DFT results

When the gas-phase dissociative electron attachment e⁻ + Si(iPr)Cl3 → Si(iPr)Cl2⁻ + Cl is calculated with PBE0-D3(BJ)//ωB97X-D3(BJ) (remark: not checked against measurements), the thermochemical threshold at 0 K is 2.59 eV.

When the gas-phase ion-pair formation e⁻ + Mo(dmae)2 → Mo(dmae)⁺ + dmae⁻ + e⁻ (dmae: 2-dimethylaminoethoxo) is calculated with PBE0-D3(BJ)//ωB97X-D3(BJ) (remark: not checked against measurements; a ground state's spin is unsure), the thermochemical threshold at 0 K is 8.62 eV.

We ran B2GP-PLYP-D3(BJ)//ωB97X-D3(BJ) on the gas-phase dissociative ionization e⁻ + SiCl4(PMe3) → SiCl4 + PMe3⁺ + 2 e⁻ (remark: not checked against measurements) and found that its thermochemical threshold at 0 K is 7.91 eV.

When the gas-phase dissociative electron attachment e⁻ + EtCpH → C7H9⁻ (SMILES C[CH]C1=CC=CC1) + H (parent molecule: 1-ethylcyclopentadiene) is calculated with B2GP-PLYP-D3(BJ)//ωB97X-D3(BJ) (remark: not checked against measurements), the thermochemical threshold at 0 K is 2.78 eV.

When the gas-phase dissociative electron attachment e⁻ + SiMe3F → SiMe2F⁻ + CH3 is calculated with CCSD(T)//ωB97X-D3(BJ) (remark: not checked against measurements), the thermochemical threshold at 0 K is 2.87 eV.

We ran ωB97M-V//ωB97X-D3(BJ) on the gas-phase dissociative ionization e⁻ + Nb(O)Me → NbMe⁺ + O + 2 e⁻ (remark: not checked against measurements; unsure, as CCSD(T) disagrees) and found that its thermochemical threshold at 0 K is 14.08 eV.

When the gas-phase dissociative ionization e⁻ + GeClI2 → GeClI⁺ + I + 2 e⁻ is calculated with PBE0-D3(BJ)//ωB97X-D3(BJ) (remark: not checked against measurements), the thermochemical threshold at 0 K is 10.43 eV.

We ran ωB97M-V//ωB97X-D3(BJ) on electron-induced dipolar dissociation (DD) of an isolated Ni(OAc) molecule into Ni⁺ and [OAc]⁻ (remark: not checked against measurements) and found that its thermochemical threshold at 0 K is 8.40 eV.